a shorted capacitor of wurtzite Al0.86B0.14N (0001) between N-ended VN(111) electrodes, 8 cation planes thick, ordered alloy with zigzag chains of the rarer cation, rock-salt VN strained to fit the film, single domain; r2SCAN+rVV10 (remark: not checked against measurements); mean cation–anion relative polar displacement along the plane normal in the bulk 0.56 Å
V/o-Hf0.5Zr0.5O2/V stack in short circuit ((001)-oriented Pca2_1 film, (111)-oriented metal), 8 cation planes thick, ordered alloy, bcc V strained to fit the film, abrupt single-domain model, polarization counted from cubic fluorite; r2SCAN+rVV10 (remark: not checked against measurements); mean cation–anion relative polar displacement along the plane normal in the bulk 0.29 Å
wurtzite Al0.67Sc0.33N (0001) film on a Pt(111) bottom contact and under a W(110) top contact, electrodes shorted, 8 cation planes thick, ordered alloy with zigzag chains of the rarer cation, fcc Pt and bcc W strained to fit the film, abrupt single-domain model, polarized toward the top interface; r2SCAN+rVV10 (remark: not checked against measurements); mean cation–anion relative polar displacement along the plane normal in the bulk 0.50 Å
a shorted capacitor of wurtzite Al0.86B0.14N (0001) between Si-ended NiSi2(111) electrodes, 8 cation planes thick, ordered alloy with zigzag chains of the rarer cation, fluorite-type NiSi2 strained to fit the film, abrupt single-domain model; r2SCAN+rVV10 (remark: not checked against measurements); mean cation–anion relative polar displacement along the plane normal in the bulk 0.56 Å
short-circuited TiN(111)/Hf0.5Zr0.5O2(001)/TiN(111) capacitor with a polar Pca2_1 film and N-terminated electrodes, 8 cation planes thick, ordered alloy, rock-salt TiN strained to fit the film, abrupt single-domain model, polarization counted from cubic fluorite, with 1 O removed for each outermost cation at its top interface, polarized toward the top interface; r2SCAN+rVV10 (remark: not checked against measurements); mean cation–anion relative polar displacement along the plane normal in the bulk 0.29 Å